Calculations on Ag3ScIn2Se6 in C2/m, No. 12 with r²SCAN+SOC yield an average volume per atom of 27.4 Å³/atom.